Simulation summary

| Crystal | Space group | System | Method | Remark | Density of states within about 0.4 eV of the Fermi level [states/eV per atom] | Spin polarisation near the Fermi level [%] | Net spin moment of the cell [μB] | Largest spin moment on one atom [μB] |
|---|---|---|---|---|---|---|---|---|
| ScFe₆Ge₄ | R3̄m, no. 166 | substitutional Si on the Ge site (10-fold site), 1 of 16 replaced | r2SCAN | not the ground state | 0.488 | -20.90 | 62.62 | 2.772 |